| compound | space group | case | method | result |
|---|---|---|---|---|
| In2AlP2As | P3m1 | (0001) biaxial strain, ε = -3% | GW (G₀W₀@PBE) | calculated E_g (direct) 1.456 eV |
| Si2GeO6 | C2 | +0.8% biaxial strain in the (010) plane | PBE | lowest zone-center optical phonon frequency (negative if imaginary) 111.0 1/cm |